We ran GGA-PBE on AlInGa2O6 (space group Cm) and found that its formation energy from the elements is -2.0 eV per atom.
We ran PBEsol+D3 on a freestanding sheet of ordered Ge0.5Sn0.5I2 and found that its ionization potential is 5.7 eV.